{"formula": "AlAsGa2In2P4", "sg": "No. 8", "xc": "PET-OMat-S+D3(BJ) (machine-learned potential)", "bulk modulus [GPa]": 72}
{"formula": "barium phosphide BaP4", "sg": "No. 14", "xc": "PET-OMAD-S (machine-learned potential)", "remark": "doubtful: it relaxed to a cell whose proportions differ from the given one's by over 8%", "bulk modulus [GPa]": 36}
{"formula": "AuBiOTe", "sg": "No. 129", "xc": "MACE-MPA-0 (machine-learned potential)", "bulk modulus [GPa]": 69}
{"formula": "Ta2W4Ti intermetallic", "sg": "No. 166", "xc": "GGA-PBEsol", "bulk modulus [GPa]": 254}
{"formula": "SSe2TeZr2", "sg": "No. 156", "xc": "rVV10", "bulk modulus [GPa]": 34}
{"formula": "magnesium rhodium zinc silicide Mg2Rh4ZnSi", "sg": "No. 123", "xc": "GGA-PBEsol", "bulk modulus [GPa]": 179}
{"formula": "SrAgZn2Sn", "sg": "Imm2", "xc": "GGA-PBEsol", "bulk modulus [GPa]": 58}
{"formula": "Ag2CuAl intermetallic", "sg": "No. 47", "xc": "PET-OMAD-S (machine-learned potential)", "bulk modulus [GPa]": 116}
{"formula": "AsBe2Li2P", "sg": "No. 187", "xc": "PET-OMat-S (machine-learned potential)", "bulk modulus [GPa]": 50}
{"formula": "Ti4MoRu3 intermetallic", "sg": "No. 123", "xc": "SevenNet-l3i5 (machine-learned potential)", "bulk modulus [GPa]": 224}
{"formula": "Cd6STe5", "sg": "No. 12", "xc": "MACE-MPA-0 (machine-learned potential)", "bulk modulus [GPa]": 42}
{"formula": "AlNb2Mo2W", "sg": "Cm", "xc": "PET-MAD-S 1.6 (machine-learned potential)", "bulk modulus [GPa]": 175}
{"formula": "cesium rubidium lithium chloride CsRbLi2Cl4", "sg": "No. 38", "xc": "PET-OMat-S (machine-learned potential)", "bulk modulus [GPa]": 17}
{"formula": "strontium thorium sulfide Sr2ThS4", "sg": "No. 65", "xc": "GGA-PBEsol", "bulk modulus [GPa]": 38}
{"formula": "TaRu2Sb", "sg": "P4/mmm", "xc": "PET-MAD-S 1.6 (machine-learned potential)", "bulk modulus [GPa]": 205}
{"formula": "magnesium lead sulfide Mg3Pb4S7", "sg": "No. 166", "xc": "GGA-PBEsol", "bulk modulus [GPa]": 65}